Computed values

clean Cu(111), surface Cu atom (bonded to 9 Cu, and to Al of the adsorbate; level with the adsorbate-free surface's top heavy atom; one of 2 alike) beside intact adsorbed AlMe2F, at a coverage of 1.14/nm² | r²SCAN+rVV10 | smallest bond length d(Cu–Cu): 2.50 angstrom | d_max(Cu–Cu): 2.55 angstrom | Cu(surface)-Al(adsorbate) bond distance: 2.68 angstrom